Within GGA-PBEsol, As2 B3 Sb1 (No. 44) ((010)-plane biaxial strain: -1.2%) is found to have an energy relative to the unstrained cell of 4.392 meV/atom and a mean in-plane stress, positive in tension of -3.932 GPa.
Ge2 Pt2 Si1 (No. 8) was studied in HSE, where its computed band gap equals 0.00 eV.
SiGe (Fmmm) (-0.5% biaxial strain in the (001) plane) was studied in PBEsol on HSE06 bands+SOC, where its electron mobility at 300 K (mean over directions) equals 6157 cm²/(V s), its electron mobility at 300 K (in the strained plane, on average) equals 5256 cm²/(V s), its electron mobility at 300 K (normal to the strained plane) equals 7958 cm²/(V s), its hole mobility at 300 K (mean over directions) equals 1392 cm²/(V s), its hole mobility at 300 K (in the strained plane, on average) equals 1628 cm²/(V s) and its hole mobility at 300 K (normal to the strained plane) equals 920.5 cm²/(V s).
Si7 Sn1 (No. 25) (cell parameters taken from GeSi$_{7}$) was studied in r²SCAN, where its mean distance to the nearest neighbour equals 2.335 Å and its mean distance from the Sn site to its 4 nearest neighbours equals 2.507 Å.
Within GGA-PBEsol, TaTi5C4Si2 (P3m1) is found to have a formation energy of -0.89 eV/atom.
Ag1 Au1 Zr4 (No. 123) was studied in rMS-RPBEl, where its density of states within about 0.2 eV of the Fermi level equals 0.503 states/eV per atom.
Pt1 S2 Se2 Sn1 (No. 12) (+1.6% [001] uniaxial strain) was studied in HSE06+D3(BJ), where its lowest optical phonon at the zone centre (negative if imaginary) equals 87.49 cm⁻¹.
Hf1 P4 Sr2 Zr1 (No. 10) was studied in GGA-PBEsol, where its bulk modulus equals 83 GPa.
Within MEAM (force field), Co1 Fe3 Mn2 (No. 123) (at 5 GPa) is found to have a volume of 11.5 Å³/atom.
Rh1 Ti2 Zr1 (No. 123) was studied in HSE, where its volume equals 17.1 Å³/atom.
Bi4 Mg5 Sr1 (No. 164) was studied in PET-OMAD-S (machine-learned potential), where its volume equals 29.4 Å³/atom.
Within HSE, Cu1 Sn1 Ta1 (No. 194) (remark: without LO-TO splitting) is found to have a highest zone-center phonon frequency of 203 cm-1.
Within vdW-DF, Cd3 Hg1 Se4 Te1 Zn1 (No. 8) (remark: doubtful: it includes the strain energy of another functional's geometry) is found to have an energy of mixing from Cd3Hg2Se4Te and Cd3Zn2Se4Te in the Cm structure of 4.620 meV/atom.
Within GGA-PBEsol, B8 Mn1 W3 (No. 69) (remark: not the ground state) is found to have a volume of 8.5 Å³/atom.
Within GGA-PBEsol, C1 Si3 (No. 164) is found to have a density of 2.756 g/cm³, a mean distance to the nearest neighbour of 2.017 Å, a lattice constant a of 3.372 Å, a lattice constant c of 11.79 Å and a mean distance from the C site to its 4 nearest neighbours of 1.991 Å.
Within HSE, Cd1 Ni4 Yb1 (No. 216) is found to have a computed band gap of 0.00 eV.